Q: What does r2SCAN+rVV10 give for CrSnSe₃ (space group R3̄, rhombohedral)?
A: The Pugh ratio (K/G) is 2.12, the speed of sound (longitudinal) is 3.34 km s⁻¹, the shear wave velocity is 1.80 km s⁻¹, the average sound velocity is 2.01 km s⁻¹, the Debye characteristic temperature is 208 K and the κL,min is 0.47 W m⁻¹ K⁻¹.

Q: What does r²SCAN give for RhIr3Si4 (space group Pm) (remark: metallic, and in good metals electrons carry most of the heat)?
A: The Pugh ratio (K/G) is 2.08, the speed of sound (longitudinal) is 5.66 km s⁻¹, the shear wave velocity is 3.06 km s⁻¹, the average sound velocity is 3.42 km s⁻¹, the Debye characteristic temperature is 423 K and the κL,min is 1.1 W m⁻¹ K⁻¹.

Q: What does r²SCAN give for HfCoNiSn (space group F-43m) (remark: metallic, and in good metals electrons carry most of the heat)?
A: The Pugh ratio (K/G) is 2.19, the speed of sound (longitudinal) is 4.76 km s⁻¹, the shear wave velocity is 2.54 km s⁻¹, the average sound velocity is 2.83 km s⁻¹, the Debye characteristic temperature is 341 K and the κL,min is 0.89 W m⁻¹ K⁻¹.

Q: What does r2SCAN+rVV10 give for Y₈GeTe₃Se₃ (space group R3̄m, rhombohedral) (remark: metallic, and in good metals electrons carry most of the heat)?
A: The Pugh ratio (K/G) is 1.73, the speed of sound (longitudinal) is 4.55 km s⁻¹, the shear wave velocity is 2.60 km s⁻¹, the average sound velocity is 2.89 km s⁻¹, the Debye characteristic temperature is 285 K and the κL,min is 0.60 W m⁻¹ K⁻¹.

Task: estimate the r²SCAN result for ScPtZn3 (space group Pm-3m) (remark: metallic, and in good metals electrons carry most of the heat).
Answer: Pugh ratio (K/G) 2.24, speed of sound (longitudinal) 4.59 km s⁻¹, shear wave velocity 2.43 km s⁻¹, average sound velocity 2.72 km s⁻¹, Debye characteristic temperature 321 K and κL,min 0.83 W m⁻¹ K⁻¹

Q: What does r²SCAN give for In₁₁S₁₆ (space group P4̄m2, tetragonal) (remark: metallic, and in good metals electrons carry most of the heat)?
A: The Pugh ratio (K/G) is 2.88, the speed of sound (longitudinal) is 4.15 km s⁻¹, the shear wave velocity is 2.02 km s⁻¹, the average sound velocity is 2.27 km s⁻¹, the Debye characteristic temperature is 234 K and the κL,min is 0.55 W m⁻¹ K⁻¹.

Q: What does r2SCAN+rVV10 give for Au2Se (space group Pn-3m)?
A: The Pugh ratio (K/G) is 73.5, the speed of sound (longitudinal) is 2.72 km s⁻¹, the shear wave velocity is 0.31 km s⁻¹, the average sound velocity is 0.36 km s⁻¹, the Debye characteristic temperature is 35 K and the κL,min is 0.20 W m⁻¹ K⁻¹.

Q: What does r²SCAN give for Ba₂AgSn₆ (space group P3̄m1, trigonal) (remark: metallic, and in good metals electrons carry most of the heat)?
A: The Pugh ratio (K/G) is 2.38, the speed of sound (longitudinal) is 2.99 km s⁻¹, the shear wave velocity is 1.55 km s⁻¹, the average sound velocity is 1.73 km s⁻¹, the Debye characteristic temperature is 167 K and the κL,min is 0.35 W m⁻¹ K⁻¹.